DFT results

At the r²SCAN with HSE06 band edges level, a missing zirconium atom in zirconia [P4$_2$/nmc] shows an unpaired electron count at charge +4 of 0.00, an unpaired electron count at charge +2 of 0.00, an unpaired electron count at charge +1 of 1 and an unpaired electron count at charge -4 of 0.00.
According to r²SCAN, the (110) surface of Ti2Pd3 [Cmcm] (ending in Pd over Ti and Pd) has a WF of 3.95 eV.
At the r²SCAN level, a Sc$_4$Zn$_2$InGa(0001) slab [R$\bar{3}$m] (terminated by Sc over Ga and, on the other side, terminated by Zn over Sc) shows an average surface energy of 1.46 J/m^2 and a mean direction-averaged surface stress (tensile positive) of 0.9 N/m.
According to r²SCAN+rVV10, a Sb$_3$Se$_4$(11$\bar{1}$) slab [C2/m] (terminated by Se over Sb and, on the other side, terminated by Se over Se) has an average surface energy of 0.20 J/m^2 and a mean direction-averaged surface stress (tensile positive) of 1.3 N/m.
According to r²SCAN+rVV10 with HSE06 band edges, a missing titanium atom in ilmenite-type TiSnO$_3$ [R$\bar{3}$] (at the allowed chemical potentials that minimize its formation energy) (remark: further charges may be stable) has a defect formation energy of the 0 charge state for E$_F$ at the valence band edge of 6.15 eV, a defect formation energy of the -1 charge state for E$_F$ at the valence band edge of 6.16 eV, a defect formation energy of the -2 charge state for E$_F$ at the valence band edge of 6.22 eV, a defect formation energy of the -3 charge state for E$_F$ at the valence band edge of 6.35 eV and a defect formation energy of the -4 charge state for E$_F$ at the valence band edge of 6.58 eV.
According to r²SCAN with HSE06 band edges, N on O's site in corundum-type In2O3 [R-3c] has a zero-phonon line (ZPL) for hole capture at q = -1 of 2.25 eV, a structural relaxation energy after a defect of charge -1 captures a hole of 0.77 eV, a mean phonon energy of the q → q + 1 hole-capture transition with q = -1 of 45 meV, a lower bound on the Huang–Rhys factor S for hole capture in charge state -1 of 17.2, a crossing-point barrier for nonradiative multiphonon hole capture by the center in charge state -1 of 0.72 eV and a PL band maximum ħω_max for radiative capture of a VBM hole in charge state -1 of 1.49 eV.
At the HSE06 level, a potassium–indium defect pair ($\mathrm{K_{Sn}}$–$\mathrm{In_{Sn}}$) in tetragonal tin monoxide shows a defect magnetic moment μ in the q = 0 state of 0 Bohr magnetons and a defect magnetic moment μ in the q = -2 state of 0 Bohr magnetons.
According to r²SCAN, the (110) surface of Fe3NiN [Pm-3m] (ending in half a plane of Fe over FeNiN) has a direction-averaged surface stress (tensile positive) of 0.9 N/m.
At the r²SCAN with HSE06 band edges level, substitutional oxygen on the nitrogen site in Ca$_3$VN$_3$ [Cmcm] (8g site at (0.19, 0.62, 0.25)) shows a zero-phonon line (ZPL) for hole capture at q = 0 of 1.30 eV, a structural relaxation energy after a defect of charge 0 captures a hole of 0.50 eV, a mean phonon energy of the q → q + 1 hole-capture transition with q = 0 of 66 meV, a lower bound on the Huang–Rhys factor S for hole capture in charge state 0 of 7.6, a crossing-point barrier for nonradiative multiphonon hole capture by the center in charge state 0 of 0.32 eV and a PL band maximum ħω_max for radiative capture of a VBM hole in charge state 0 of 0.80 eV.
According to r²SCAN+U+rVV10, a potassium tetrachlorocobaltate(100) slab [P2$_1$/c] (terminated by K over Cl, from the bulk band edges) has an EA of 2.37 eV.
At the r²SCAN with HSE06 band edges level, a missing oxygen atom in Ba$_2$P$_2$TeO$_9$ [P$\bar{1}$] (2i, frac. coords. 0.47 0.7 0.81, growth conditions minimizing the defect's E$_{form}$) (remark: further charges may be stable) shows a defect formation energy of the +2 charge state for E$_F$ at the valence band edge of -2.71 eV, a defect formation energy of the +1 charge state for E$_F$ at the valence band edge of -0.07 eV and a defect formation energy of the 0 charge state for E$_F$ at the valence band edge of 2.52 eV.
At the r²SCAN with HSE06 band edges level, a boron antisite on the nitrogen site in Ga$_7$BN$_8$ [Cm] (4b site (0.08, 0.28, 0.53), under growth conditions most favorable to the defect) (remark: further charges may be stable) shows a defect formation enthalpy with the Fermi energy at midgap of 4.45 eV.
At the r²SCAN level, a Ti$_3$O(11$\bar{2}$3) slab [P312] (terminated by 3 Ti over 2 O) shows a WF of 3.78 eV.
At the HSE06 level, the (010) surface of CsSmZnTe3 [Cmcm] (ending in Cs over 2 Te, from the bulk band edges) (remark: 4f levels left out) shows an EA of 1.16 eV.
According to HSE06 on a learned potential's paths, strontium vacancy hopping in Sr$_2$Zr$_7$O$_{16}$ [R$\bar{3}$] (ion charge: 2, path: the easiest) has a diffusion energy barrier of 1.42 eV.
According to r²SCAN, a dilute Sc solute in delta-AuSn [P63/mmc] (remark: it replaces Sn) has an E$_{sol}$ at the solubility limit of 0.95 eV and a ΔV of -4.3 Å³ per solute atom.
According to r²SCAN+rVV10 with HSE06 band edges, substitutional tin on the antimony site in cubic potassium antimonide has a trap level E$_t$ − E$_v$ (+/0) of 0.55 eV, a trap depth E$_c$ − E$_t$ (+/0) of 0.92 eV, a trap level E$_t$ − E$_v$ (0/-) of 1.18 eV and a trap depth E$_c$ − E$_t$ (0/-) of 0.29 eV.
At the r²SCAN with HSE06 band edges level, a missing oxygen atom in Na$_2$LuMoO$_4$(PO$_4$) [Ibca] (frac. coords [0.24, 0.01, 0.57], Wyckoff symbol 16f) (remark: further charges may be stable) shows a trap level E$_t$ − E$_v$ (2+/0) of 3.58 eV and a trap depth E$_c$ − E$_t$ (2+/0) of 2.13 eV.
According to r²SCAN, a TiWCu(100) slab [P4/nmm] (terminated by TiWCu over TiWCu) has a direction-averaged surface stress (tensile positive) of 2.6 N/m.
According to HSE06, a native lanthanum interstitial in LaY$_7$O$_{12}$ [C2/c] has a trap level E$_t$ − E$_v$ (3+/2+) of 4.43 eV, a trap depth E$_c$ − E$_t$ (3+/2+) of 1.13 eV, a trap level E$_t$ − E$_v$ (2+/+) of 4.48 eV, a trap depth E$_c$ − E$_t$ (2+/+) of 1.09 eV, a trap level E$_t$ − E$_v$ (+/0) of 4.90 eV and a trap depth E$_c$ − E$_t$ (+/0) of 0.67 eV.
At the r²SCAN level, a gadolinium aluminate(110) slab [Imma] (terminated by a half-occupied layer of GdO over O, from the bulk band edges) shows an EA of 1.98 eV.
At the r²SCAN+rVV10 level, an ordered Bi$_2$Te$_{2.5}$Se$_{0.5}$(100) slab [C2/m] (terminated by a half-occupied layer of TeSe over Bi) shows a WF of 4.50 eV.
At the HSE06 level, SnH$_5$C$_2$PO$_3$ [Cc] shows a theoretical 1L band gap of 5.13 eV.
At the HSE06 level, a zirconium–carbon defect pair ($\mathrm{Zr_{Hf}}$–$\mathrm{C_{O}}$) in monoclinic hafnium oxide (remark: C_O–Zr_Hf(+6) has rearranged away from the named sites; C_O–Zr_Hf(+6) may not be converged; the host may rearrange around C_O(+6); C_O(+6) may not be converged) shows an E$_b$ (positive if bound) for Fermi level at the host's own trapped hole's level of -0.01 eV.